Simulation summary

crystal & system & theory & remark & surface energy [J/m²] \\
\hline
akimotoite (MgSiO3) & (0001) facet, 9.1 Å thick & TPSS & doubtful: it includes the strain energy of another functional's geometry & 1.02 \\